Ba$_{6}$Cu$_{2}$N (#14) / r2SCAN meta-GGA / minimum Ba–N interatomic distance 2.72 Å / minimum Ba–Cu interatomic distance 3.25 Å
CaLa$_{3}$In$_{12}$ (#123) / r2SCAN meta-GGA / minimum Ca–In interatomic distance 3.30 Å / In–In nearest-neighbor distance 3.30 Å / minimum La–In interatomic distance 3.36 Å
C15H10CsNO4 (P21) / r2SCAN+rVV10 / minimum C–H interatomic distance 1.08 Å / minimum C–O interatomic distance 1.23 Å / C–C nearest-neighbor distance 1.38 Å / minimum C–N interatomic distance 1.39 Å / minimum Cs–O interatomic distance 2.98 Å
Sc$_{6}$Zn$_{5}$Sn (#65) / r2SCAN meta-GGA / minimum Sc–Zn interatomic distance 2.83 Å / minimum Sc–Sn interatomic distance 2.96 Å
K3NaTl2Br6 (C2/m) / r2SCAN+rVV10 / minimum Na–Br interatomic distance 3.08 Å / minimum K–Br interatomic distance 3.20 Å / minimum Tl–Br interatomic distance 3.27 Å
TlBiBr$_{4}$ (#15) / r2SCAN+rVV10 / minimum Bi–Br interatomic distance 2.78 Å / minimum Tl–Br interatomic distance 3.27 Å
CaNiO3 (P63mc) / r2SCAN+U / minimum Ni–O interatomic distance 1.84 Å / minimum Ca–O interatomic distance 2.42 Å
Rb2Rh(CO3)2 (C2/m) / r2SCAN meta-GGA / minimum C–O interatomic distance 1.25 Å / minimum Rh–O interatomic distance 2.04 Å / minimum Rb–O interatomic distance 2.85 Å
Sr$_{6}$ZnRu$_{2}$O$_{12}$ (#12) / r2SCAN meta-GGA / minimum Ru–O interatomic distance 1.88 Å / minimum Zn–O interatomic distance 2.05 Å / minimum Sr–O interatomic distance 2.39 Å
Rb3Na2ScF9 (P-3m1) / r2SCAN meta-GGA / minimum Sc–F interatomic distance 2.01 Å / minimum Na–F interatomic distance 2.21 Å / minimum Rb–F interatomic distance 3.01 Å
CaMg$_{3}$Pd$_{2}$ (#191) / r2SCAN meta-GGA / minimum Mg–Pd interatomic distance 2.70 Å / minimum Ca–Pd interatomic distance 3.38 Å
K₇US₆ (R3, #146) / r2SCAN+rVV10 / minimum U–S interatomic distance 2.66 Å / minimum K–S interatomic distance 3.02 Å
C$_{8}$H$_{6}$Br$_{4}$ (#2) / r2SCAN+rVV10 / minimum C–H interatomic distance 1.08 Å / C–C nearest-neighbor distance 1.38 Å / minimum C–Br interatomic distance 1.97 Å
V(SO$_{4}$)F (#2) / r2SCAN+U / minimum S–O interatomic distance 1.46 Å / minimum V–F interatomic distance 1.93 Å
PtRuO$_{4}$ (#65) / r2SCAN meta-GGA / minimum Ru–O interatomic distance 1.96 Å / minimum Pt–O interatomic distance 1.99 Å
SrPt$_{3}$Si (#12) / r2SCAN meta-GGA / minimum Pt–Si interatomic distance 2.31 Å / minimum Sr–Pt interatomic distance 3.06 Å
Ra₂ScPaO₆ (Fm3̄m, #225) / r2SCAN meta-GGA / minimum Sc–O interatomic distance 2.14 Å / minimum Pa–O interatomic distance 2.18 Å / minimum Ra–O interatomic distance 3.05 Å
ThHg$_{2}$ (#194) / r2SCAN meta-GGA / Hg–Hg nearest-neighbor distance 2.88 Å / minimum Th–Hg interatomic distance 3.21 Å
Y$_{4}$Rh$_{3}$Si (#25) / r2SCAN meta-GGA / minimum Rh–Si interatomic distance 2.51 Å / Rh–Rh nearest-neighbor distance 2.75 Å / minimum Y–Rh interatomic distance 2.87 Å
Ca$_{2}$LaAu (#62) / r2SCAN meta-GGA / minimum La–Au interatomic distance 3.01 Å / minimum Ca–Au interatomic distance 3.03 Å
BaAg$_{4}$Zn$_{4}$ (#87) / r2SCAN meta-GGA / minimum Ag–Zn interatomic distance 2.56 Å / minimum Ba–Zn interatomic distance 3.61 Å
PdAg2Au (F-43m) / r2SCAN meta-GGA / Ag–Ag nearest-neighbor distance 2.79 Å / minimum Pd–Ag interatomic distance 2.79 Å / minimum Pd–Au interatomic distance 2.79 Å
C$_{10}$H$_{4}$O$_{9}$Sr$_{2}$ (#15) / r2SCAN+rVV10 / minimum H–O interatomic distance 0.98 Å / minimum H–C interatomic distance 1.08 Å / minimum C–O interatomic distance 1.26 Å / C–C nearest-neighbor distance 1.39 Å / minimum Sr–O interatomic distance 2.50 Å
Bi4(Te2O10)(IO3)2Cl2 (Cc) / r2SCAN meta-GGA / minimum I–O interatomic distance 1.80 Å / minimum Te–O interatomic distance 1.89 Å / minimum Bi–O interatomic distance 2.22 Å / minimum Bi–Cl interatomic distance 2.81 Å